DFT results

Calculations on a $\mathrm{Ir_{Te}}^{0}$ center in trigonal zirconium iridium telluride (Zr$_{6}$IrTe$_{2}$) in P31m, trigonal (27-atom cell, from the pure elements) with OFR2 (remark: doubtful: it includes the strain energy of another functional's geometry) yield a formation enthalpy of 1.07 eV.
Calculations on the orthorhombic Al2 In1 N1 P2(100) surface in Imm2, orthorhombic (7.5 Å film) with r²SCAN yield an EA of 3.79 eV.
Calculations on tetragonal As1 Ge2 Ni9 in P4/mmm, tetragonal with r²SCAN yield an a of 3.537 angstrom and a lattice constant c of 10.62 angstrom.
Calculations on orthorhombic tin germanide (SnGe$_{3}$) in Cmcm, orthorhombic with MACE-MPA-0 (machine-learned potential) yield a mean atomic volume of 26.0 Å³ per atom.
Calculations on a $\mathrm{Ge_{Si}}^{0}$ center (site 3 of 8) in monoclinic C1 Ge1 Si8 in Cm, monoclinic (60-atom cell) with r²SCAN yield a theoretical energy of the lowest unoccupied state relative to the highest occupied state of 0.000 eV.
Calculations on the monoclinic intermetallic FePt$_{3}$Ga(010) surface in C2/c, monoclinic (21.7 Å film) with TM yield a work function φ of 5.28 eV.
Calculations on the (11-20) facet of hexagonal niobium nickel indium carbide (Nb$_{4}$NiInC$_{2}$) in P-6m2, hexagonal (6.2 Å film) with BLYP yield a theoretical energy band gap of 0.00 eV.
Calculations on a neutral C-on-Ge antisite (next to 2 Ge and 2 Si) in Ge3Si2C3 in Fmm2 (40-atom cell) with PBEsol yield a theoretical largest energy gap near the Fermi level of 0.352 eV and a theoretical energy of the lowest unoccupied state relative to the highest occupied state of 0.352 eV.
With r²SCAN, we obtain for the (010) surface of MgRhSi2 in Cmcm (4.5 Å film) an average nearest-neighbour interatomic distance of 2.542 angstrom, a slab thickness d between the centres of the outermost atoms of 3.211 angstrom and a minimum distance between any two atoms of 2.461 angstrom.
With TPSS, we obtain for monoclinic Br4 I2 K2 Ti1 in C2/m, monoclinic (remark: doubtful) an electron effective mass m* of 2.20 mₑ.
Calculations on P substituting for Se (site 2 of 2) in Zr3S3Se2Te in P3m1 (12.5% P) with rVV10 yield a N(E) within ~0.4 eV of E$_{F}$ of 0.220 states/eV per atom.
Calculations on cubic intermetallic Ni$_{3}$In in Pm-3m, cubic with TASK yield a N(E) within ~0.4 eV of E$_{F}$ of 0.786 states/eV per atom, a spin polarization near the Fermi level of -57.67 % and a largest atomic spin magnetic moment of 0.318 μ_B.